DFT results

| crystal | space group | system | theory | E_vac − EF [eV] | lab value |
|---|---|---|---|---|---|
| Ni5Zn | Pmmn | (010) surface | r²SCAN | 4.90 | - |
| Cr2FeP3 | Pnma, orthorhombic | (010)-oriented surface | r²SCAN | 4.85 | - |
| Al2NTi4 | P-3m1, trigonal | (01-13)-oriented surface | r²SCAN | 3.91 | - |
| InPt4Sc3 | Pmma, orthorhombic | (221)-oriented surface | r²SCAN | 3.88 | - |
| Fe2Ni | I4/mmm | (101) surface | PBEsol | 4.54 | - |
| MnCoGe4 | I4/m | (102) surface | r²SCAN | 4.38 | - |
| Na2O6OsV | C2/m, monoclinic | (100)-oriented surface | r²SCAN | 4.10 | - |
| Sc2Mn3Ni | R-3m | (0001) surface | r²SCAN | 3.20 | - |
| V2MnCo3 | P-3m1 | (10-12) surface | r²SCAN+rVV10 | 4.68 | - |
| NiSi2Tc | P2_1, monoclinic | (100)-oriented surface, spin-restricted | r²SCAN | 4.71 | - |
| PdSiSr | P2_13, cubic | (502)-oriented surface | r²SCAN | 3.35 | - |
| B6H5Mg | Imma, orthorhombic | (011)-oriented surface | r²SCAN | 3.92 | - |
| B3Mo5 | I4/mcm, tetragonal | (001)-oriented surface | r²SCAN | 4.50 | - |
| ZrIr2Pt | P4/mmm | (212) surface | r²SCAN | 4.52 | - |
| Mn7Nb4Zr2 | R-3m, rhombohedral | (10-17)-oriented surface, spin-restricted | PBEsol | 3.97 | - |
| O3RuSr | Pnma, orthorhombic | (001)-oriented surface | r²SCAN | 4.33 | O3RuSr (perovskite, Pnma): work function 5.2 eV |